Calculated properties

Q: What does r²SCAN give for the (331) face of platinum?
A: The surface energy is 1.90 J/m2.
When Pt (Fm-3m) is measured, the mean surface energy is 2.28 J/m² (at the melting point).

Task: estimate the r²SCAN result for the (0001) surface of LaGdO2 (R-3m).
Answer: surface energy 1.14 J/m2

Q: What does r²SCAN give for the (10-17) face of rhombohedral Y2AsS (R-3m)?
A: The surface energy is 0.98 J/m2.

Q: What does r²SCAN give for the (110) face of orthorhombic Li2CdCl4 (Imma)?
A: The surface energy is 0.23 J/m2.